Calculated properties

According to DFT (PBEsol), Mg2SnS4 (P-3m1) has an average electron effective mass of 0.24 m₀. According to AK13, β-SnSe (+1.5% (001) biaxial strain) has an average electron effective mass of 0.25 m₀. According to r²SCAN+D3(BJ), C₈H₁₄O₄ (P1) (at a pressure of 1.5 GPa) (remark: doubtful) has an average electron effective mass of 5.84 m₀. At the AM05 level, CsKLaBiSe₄ (P2/m) (remark: doubtful) shows an average electron effective mass of 0.30 m₀. At the HSE06 hybrid DFT level, CaZrSeO₆ (P312) shows an average electron effective mass of 0.56 m₀. At the HSE06 hybrid DFT level, HfGeSi₂O₈ (Pm) shows an average electron effective mass of 0.63 m₀. At the DFT-LDA level, CaCdPH (P6₃mc) shows an average electron effective mass of 0.44 m₀. At the HSE06 hybrid DFT level, Mg₂GaAl₃O₈ (R3m) shows an average electron effective mass of 0.36 m₀. At the revTPSS level, InGaMgO₄ (R3m) (-0.8% (0001) biaxial strain) shows an average electron effective mass of 0.23 m₀. At the DFT-LDA level, PbLiSeF (P4/nmm) shows an average electron effective mass of 0.29 m₀. According to rVV10, C₁₈H₁₂N₄ (P-1) (+3% (001) biaxial strain) has an average electron effective mass of 1.39 m₀. According to r²SCAN+D3(BJ)-ATM, C5H6N4O (P21) has an average electron effective mass of 4.32 m₀. At the HSE06+D3 level, C₂As₂F₁₂N₂Te₄ (P2₁/c) (remark: doubtful) shows an average electron effective mass of 3.64 m₀. At the vdW-DF level, C8H26Al2N4 (P-1) shows an average electron effective mass of 1.21 m₀. At the r2SCAN meta-GGA level, BaSr₂Cd₃O₆ (C2) shows an average electron effective mass of 0.38 m₀. According to DFT-LDA, NaBaCdSb (F-43m) has an average electron effective mass of 0.15 m₀. At the N12 level, Hg2Mg5S4Se3 (R3m) shows an average electron effective mass of 0.16 m₀. At the HSE06+D3 level, C₄H₁₂F₄O₂Se₂Sn₂ (P-1) ([100] axis strained uniaxially by -1.2%) (remark: doubtful: the cell may not be fully relaxed) shows an average electron effective mass of 1.42 m₀. According to mTASK, SbAuF₆ (Fm-3m) has an average electron effective mass of 0.51 m₀. At the TASK level, SrSiO3 (Pm-3m) (-0.5% biaxial strain in the (001) plane) shows an average electron effective mass of 0.36 m₀. According to GLLB-SC, alpha-CdP₂ (-1% (100) biaxial strain) has an average electron effective mass of 0.53 m₀. According to r2SCAN meta-GGA, chalcopyrite CdSiAs₂ (I-42d) ([001] axis strained uniaxially by +1%) has an average electron effective mass of 0.08 m₀. According to DFT (PBEsol), RbCN (R3m) has an average electron effective mass of 0.85 m₀. At the PBEsol+D3 level, Ag₂AlGaS₄ (I-4) shows an average electron effective mass of 0.19 m₀. At the HSE06 hybrid DFT level, NaScSn₂O₆ (R3) shows an average electron effective mass of 0.38 m₀. According to rSCAN, wurtzite BP (P6₃mc) (+4.5% shear, axes [1-100] and [11-20]) has an average electron effective mass of 0.31 m₀. In experiments on unstrained BP (zincblende, F-43m), the electron mass is 0.67 m_e (300 K). At the DFT (PBEsol) level, perovskite MgGeO₃ (Pnma) shows an average electron effective mass of 0.38 m₀. According to r²SCAN+D3(BJ), Bi₄As₂Se₃ (P-3m1) has an average electron effective mass of 0.11 m₀. According to HSE06+D3, C₁₂H₁₀Cl₂HgN₂O₄ (P-1) (-4.5% (001) biaxial strain) has an average electron effective mass of 4.33 m₀. At the SOGGA level, Sr₂MgI₆ (C2/m) shows an average electron effective mass of 0.37 m₀. According to HSE06 hybrid DFT, Cs₂LiYI₆ (Fm-3m) has an average electron effective mass of 0.92 m₀. At the DFT (PBEsol) level, NbNO5 (P4/nmm) shows an average electron effective mass of 0.71 m₀.